DFT results

| crystal | space group | method | result |
|---|---|---|---|
| O4ScU | No. 14 | r²SCAN+U shifted to the HSE06 gap | static refractive index n(0) 2.07; high-frequency dielectric constant 4.29; n at 589 nm 2.12; birefringence in the long-wavelength limit 0.162; birefringence at 589 nm 0.172; Abbe number (ν_d) 32 |
| As3Bi | No. 166 | r²SCAN+rVV10 | lightness in the CIE L*a*b* color space 76; CIE a* 0.00; color parameter b* -1; C* (CIELAB color) 1 |